DFT results

příbramite (copper antimony diselenide), electrons / HSE06 + spin-orbit coupling / highest power factor normalised by the relaxation time at 300 K 27 ×10¹⁰ W/(m K² s) / highest power factor normalised by the relaxation time at 600 K 63 ×10¹⁰ W/(m K² s) / highest power factor normalised by the relaxation time at 900 K 90 ×10¹⁰ W/(m K² s)
ordered ZnTe0.25Se0.75 [No. 215], holes / HSE06 + spin-orbit coupling / peak thermoelectric power factor per relaxation time at 600 K for a thermopower magnitude of 100 μV/K or more 19 ×10¹⁰ W/(m K² s)